[r2SCAN] In-Zn-O in the amorphous phase (In:Zn at. ratio 5:1), O atom (bonded to 4 In; 3.68 Å from the defect) at interstitial H (charge -1; as a hydroxyl; nearest metals In at 2.4 Å, Zn at 2.5 Å, In at 2.7 Å, In at 2.9 Å and In at 2.9 Å) (remark: such values missed their lab check; a learned potential made the glass; it may ionize in a larger cell; metals trap two of the electrons, and in HSE06 such forms are almost never as stable as charge +1): ¹⁷O C_Q = 1.79 MHz, electric field gradient asymmetry parameter = 0.17
[r2SCAN] In-Ga-O in the amorphous phase (In:Ga at. ratio 1:2), O atom (bonded to 3 Ga; 3.21 Å from the defect) at an O vacancy (charge +2; the missing O was bonded to 2 In and 1 Ga; nearest metals Ga at 2.1 Å, In at 2.2 Å, In at 2.4 Å, Ga at 2.9 Å and Ga at 3.4 Å) (remark: such values missed their lab check; a learned potential made the glass): ¹⁷O C_Q = 5.95 MHz, electric field gradient asymmetry parameter = 0.07